Calculated properties

Within r2SCAN+rVV10, amorphous HfO2 with 6.7 OH/nm² after adsorption of 0.8 HCl/nm² (in-plane supercell area: 1.20 nm2) (remark: a rebuilt layer, which a real surface needn't reach; one patch of a glass that a learned potential made) is found to have a n_bb,broken per simulation cell of 2.
Within detailed balance with unit sticking on r2SCAN+rVV10//rev-vdW-DF2, SiHCl3 adsorbate on Ru/Si-terminated RuSi(110) in the CsCl structure (remark: the same calculation in rev-vdW-DF2 missed its lab check on binding energies; some starts fell apart, so it may be short-lived) is found to have a log10(k_des/s⁻¹) at 200 °C of 11.0, a log10(k_des/s⁻¹) at 300 °C of 11.8 and a log10(k_des/s⁻¹) at 400 °C of 12.3.
interstitial oxygen in amorphous indium gallium zinc oxide (In:Ga:Zn = 10:1:1) (site that forms a peroxide in charge state 0, with one O bonded to In at 2.23 and 2.25 Å and the other to Zn at 1.97 Å and In at 2.26 and 2.41 Å) was studied in DD-PBE0 (remark: a learned potential made the glass; not checked against measurements, and a related check on crystals missed; one site in one model), where its trap depth E_c − E_t (0/2−) equals 0.68 eV and its trap level E_t − E_v (0/2−) equals 2.08 eV.
the gas-phase dissociative electron attachment e⁻ + HfH(NMe2) → HfH⁻ + NMe2 was studied in r2SCAN-D4//ωB97X-D3(BJ) (remark: not checked against measurements; the spin-orbit correction may lower a closed shell slightly too much), where its 0 K thermochemical threshold energy equals 3.50 eV.
The reaction BuSH → SBu* + H* (by S-H scission; BuSH = butanethiol) on clean CoSi2(111) terminated by a Si-Co-Si trilayer (1.10 nm² periodic slab model) was studied in rev-vdW-DF2//r2SCAN+rVV10 (remark: not checked against measurements), where its reaction energy with the products still adsorbed, referenced to the separated reactants equals -2.06 eV.
The etch step (*N)2(*NH)SiF + HF(g) → (*N)2SiF2···*NH2 (HF adding across the Si-N back bond (to *NH); biaxially strained by +4%) on β-Si3N4(0001) with 6.0 NH2 and 6.0 NH per nm² (1.62 nm² cell) was studied in rev-vdW-DF2//r2SCAN+rVV10 (remark: not checked against measurements), where its energy of adsorption before reaction (negative = favourable) equals -0.67 eV, its energy of the product state with respect to the non-interacting reactants equals 0.11 eV and its energy of reaction from isolated reactants to product at the most favorable site sampled equals 0.01 eV.
The reaction [C2H3O2]* + MoCl5 → Cl* + [C2H3O2]MoCl4* at a full inhibitor layer of acetic acid (bound by AcOH → C2H3O2* + ½ H2; 7.2 per nm²), less one molecule per cell, on pristine Pt(111) (1.67 nm² periodic slab model) was studied in r2SCAN+rVV10 (remark: not checked against measurements), where its apparent barrier (transition state vs. separated reactants) equals -0.48 eV.
a two-atom system of uncharged Mo and Lu in free space (head-on approach along the lowest potential curve found, at the stated c.m. energy) was studied in scalar-relativistic PBE0 (remark: not checked against measurements), where its minimum internuclear distance at a collision energy of 1 eV equals 1.894 angstrom, its minimum internuclear distance at a collision energy of 3 eV equals 1.785 angstrom, its minimum internuclear distance at a collision energy of 10 eV equals 1.601 angstrom, its minimum internuclear distance at a collision energy of 30 eV equals 1.395 angstrom, its minimum internuclear distance at a collision energy of 100 eV equals 1.149 angstrom and its minimum internuclear distance at a collision energy of 300 eV equals 0.928 angstrom.
Within one-shot HSE06 on r2SCAN+rVV10 orbitals and geometries, a free-standing (100) film of 6 cation layers cut from monoclinic (P21/c) Hf0.5Zr0.5O2 (Hf and Zr in alternate planes, with 3 H2O taken up on each face per 27 Å² cell) (remark: not checked against measurements; some molecules are loosely bound and turn easily; sensitive to the arrangement of H; the k-mesh can miss a band edge) is found to have an ionisation potential averaged over the two faces of 7.27 eV, a mean electron affinity of the two faces of 1.65 eV and a computed band gap (counting any surface states) of 5.6 eV.
the reaction WO2* → WO* + O* on W(110) was studied in harmonic transition-state theory on optB88-vdW//rev-vdW-DF2 (remark: the same calculation in rev-vdW-DF2 missed its lab check on barriers), where its log₁₀ of the forward rate constant k_f (s⁻¹) at 200 °C equals 3.0, its log₁₀ of the forward rate constant k_f (s⁻¹) at 300 °C equals 4.7, its log₁₀ of the forward rate constant k_f (s⁻¹) at 400 °C equals 6.0, its log10 of the reverse rate constant in s⁻¹ at 300 °C, per site at unit coverages equals 6.9 and its common logarithm of the reaction probability per molecule striking the surface from the gas at 300 °C equals 0.0.
The band of the bend of CH bonded to two C and Ru (mixed with the skeletal bend at CH bonded to two C and Ru; the 6th highest in wavenumber of 6 such; 5 modes per cell) at the reacting site after the step Si-H* + RuCp2 → Si-Ru(C5H5)* + CpH on Si(100)-(2×1), with one H on each dimer atom (1.2 nm² cell) was studied in r2SCAN+rVV10 (remark: the product may have lower forms), where its intensity-weighted average harmonic wavenumber equals 830 cm^-1 and its vibrational wavenumber in the harmonic approximation with hydrogen exchanged for deuterium equals 656 cm^-1.
Within HSE06 on r2SCAN geometries, an O atom (bonded to 3 In and 1 Ga at 1.87 to 2.40 Å) in amorphous 3:2:1 indium-gallium-zinc oxide (defect-free quenched configuration #1) (remark: such values missed their lab check; a learned potential made the glass) is found to have an electric quadrupole coupling constant C_Q of the O-17 nucleus of -2.64 MHz.
Within ωB97M-V//PBE0-D3(BJ), the gas-phase reaction Si(nBu)(NMe2)3 → SiH(NMe2)3 + C4H8 (C4H8: 1-butene) (remark: not checked against measurements) is found to have a Δ‡H at 298 K (one step) of 336.0 kJ mol⁻¹, an activation Gibbs energy ΔG‡ at 298 K and 1 bar for a single step of 343 kJ mol⁻¹, an activation Gibbs energy ΔG‡ at 500 K and 1 bar for a single step of 346 kJ mol⁻¹ and an activation Gibbs energy ΔG‡ at 700 K and 1 bar for a single step of 348 kJ mol⁻¹.
Within DFT (LDA), a periodic (100) heterostructure of rutile-structured TiO2 and HfO2 (alternating 1 and 3 cation layers, zero stress, space group P2, axes of the ideal rutile cell) (remark: not checked against measurements) is found to have a cell parameter a of 4.729 angstrom, a b of 4.727 angstrom, a lattice parameter c of 3.156 angstrom, a V per formula unit of 35.27 Å3 and a maximum angular distortion of the unit cell from 90° of 0.8 °.
Al(C2H5)3(ads) → Al(C2H5)2(ads) + C2H5(ads) on Al3Sc(111) (Al/Sc termination, Al precoverage 16.4 nm⁻²) (periodic surface cell of 1.16 square nanometres) was studied in optB88-vdW//rev-vdW-DF2 (remark: the same calculation in rev-vdW-DF2 missed its lab check on clean surfaces' barriers), where its apparent activation energy relative to the gas-phase reactant equals -1.23 eV and its transition-state destabilization relative to the clean surface, both energies referenced to the gas (positive = less stable) equals 0.04 eV.
Within ωB97X-D3(BJ), gaseous CoHF⁺ (triplet, cation of: fluorohydridocobalt) is found to have a harm. freq. (mode 1/3, ascending) of 548 cm^-1, a harm. freq. (mode 2/3, ascending) of 774 cm^-1 and a harm. freq. (mode 3/3, ascending) of 1572 cm^-1.
the gas-phase reaction MoCp(allyl)(CO)2 + H2 → MoCpH(CO)2 + propene was studied in r2SCAN-D4//PBE0-D3(BJ) (remark: not checked against measurements; a ground state's spin is unsure), where its heat of reaction at 298 K (ΔH, negative if exothermic) equals 140.0 kJ mol⁻¹.
an adlayer of NH3 on Ir(211) (1.09 nm² cell) was studied in optB88-vdW//rev-vdW-DF2, where its integral adsorption energy per adsorbate at 0.9 nm⁻² (negative if bound) equals -1.43 eV, its integral adsorption energy per adsorbate at 3.7 nm⁻² (negative if bound) equals -1.14 eV, its integral adsorption energy per adsorbate at 5.5 nm⁻² (negative if bound) equals -0.96 eV and its integral adsorption energy per adsorbate at 7.3 nm⁻² (negative if bound) equals -0.77 eV.
Within B2GP-PLYP-D3(BJ)//ωB97X-D3(BJ), gaseous FeCl(CO)2 (name: dicarbonylchloroiron) (remark: a ground state's spin is unsure; spin-contaminated) is found to have a change in electronic energy from quartet to doublet of -0.22 eV.
A surface Ti atom (bonded to 5 N, and to N of the adsorbate; 0.1 Å below the adsorbate-free surface's top heavy atom; one of 2 alike) beside intact adsorbed N2H4 on clean TiN(100) surface (at a coverage of 0.86/nm²) was studied in RPBE ΔSCF on r2SCAN+rVV10 geometries (remark: its lab check passed, but had no case like this; its calibration, in a metal, may not carry over; the hole is probably overscreened in this small cell), where its Ti 2p3/2 core-level binding energy relative to E_F (calibrated against one experimental peak) equals 454.86 eV.
A Ga atom (bonded to 5 O; 2.44 Å from the defect) at interstitial H (charge +1; as a hydroxyl; nearest metals Zn at 2.4 Å, Zn at 2.4 Å, Zn at 2.4 Å, Ga at 2.4 Å and In at 2.7 Å) in amorphous InGaZnO4 of low density (5.53 g/cm³) was studied in DFT-r2SCAN (remark: such values missed their lab check; a learned potential made the glass), where its ⁷¹Ga C_Q equals 18.6 MHz and its η_Q equals 0.14.
the gas-phase dissociative ionization e⁻ + InH2(SiMe3) → InH2⁺ + SiMe3 + 2 e⁻ was studied in PBE0-D3(BJ)//ωB97X-D3(BJ) (remark: not checked against measurements), where its 0 K thermochemical threshold energy equals 9.29 eV.
Within RPBE-D3//r2SCAN+rVV10, SiMe3(OEt) adsorbed on amorphous SiO2 with 4.1 F per nm² (coverage 0.69 per nm², intact) (remark: not checked against measurements; one small patch, and a learned potential made the glass; the surface is metastable, as it has a lower form) is found to have a ΔE_ads (negative means binding) of -0.57 eV.
Within ωB97M-V//ωB97X-D3(BJ), gaseous BiI2⁻ (triplet, anion of: bismuth diiodide) is found to have a singlet energy relative to the triplet (without ZPE) of 0.16 eV.